Formula & Symmetry & Method & Result \\
\hline
C4H5O3F3 & P-1 & r²SCAN+rVV10 & C44 5.7 GPa; C55 4.5 GPa; C66 8.5 GPa; C14 1.0 GPa; C15 0.0 GPa; C16 2.2 GPa \\
C11H10N4O3 & P-1 & r²SCAN+rVV10 & C44 17.6 GPa; C55 8.1 GPa; C66 16.1 GPa; C14 2.4 GPa; C15 -4.2 GPa; C16 16.9 GPa \\
ScGaSn & Cmcm & DFT (r2SCAN) & C44 30.0 GPa; C55 76.8 GPa; C66 43.0 GPa \\
Ti4V2In5 & P2/m & DFT (r2SCAN) & C11 161 GPa; C12 60.4 GPa; C13 53.7 GPa; C22 172 GPa; C23 51.9 GPa; C33 185 GPa \\
AgAuO2 & P21/c & DFT (r2SCAN) & C11 115 GPa; C12 76.2 GPa; C13 64.6 GPa; C22 74.8 GPa; C23 66.4 GPa; C33 160 GPa \\
Eu3AuO6 & P-1 & DFT (r2SCAN) & C45 5.8 GPa; C46 -4.3 GPa; C56 -6.4 GPa \\
Y2Ag2Zn3 & C2/m & DFT (r2SCAN) & C11 114 GPa; C12 63.0 GPa; C13 58.8 GPa; C22 135 GPa; C23 52.3 GPa; C33 128 GPa \\
NpH3CPO5 & P-1 & r²SCAN+rVV10 & C11 12.1 GPa; C12 9.6 GPa; C13 6.9 GPa; C22 152 GPa; C23 37.3 GPa; C33 148 GPa \\
Ba3LaTa2O9 & P-3m1 & DFT (r2SCAN) & C11 230 GPa; C12 94.7 GPa; C13 108 GPa; C33 159 GPa; C44 79.7 GPa; C14 -22.3 GPa \\
Y2Au4AlSi3 & P-4m2 & DFT (r2SCAN) & C11 195 GPa; C12 77.7 GPa; C13 98.2 GPa; C33 190 GPa; C44 56.7 GPa; C66 52.5 GPa \\
Ca2CoNi3Ge4 & P-4m2 & DFT (r2SCAN) & C11 174 GPa; C12 44.3 GPa; C13 85.9 GPa; C33 159 GPa; C44 57.1 GPa; C66 41.7 GPa \\
GeAs4Se7 & P-3m1 & r²SCAN+rVV10 & C11 117 GPa; C12 30.5 GPa; C13 21.0 GPa; C33 43.5 GPa; C44 21.3 GPa; C14 9.4 GPa \\
CaPdGa2Si & Cmcm & DFT (r2SCAN) & C11 112 GPa; C12 80.6 GPa; C13 69.3 GPa; C22 136 GPa; C23 48.1 GPa; C33 138 GPa \\
CaVP4O12 & C2/c & r²SCAN+U & C11 74.0 GPa; C12 28.5 GPa; C13 28.9 GPa; C22 119 GPa; C23 58.4 GPa; C33 72.3 GPa \\
BaNbVO6 & P3 & DFT (r2SCAN) & C15 19.6 GPa \\
BaMnSi3O9 & P-6c2 & r²SCAN+U & C11 213 GPa; C12 77.0 GPa; C13 89.9 GPa; C33 236 GPa; C44 68.1 GPa \\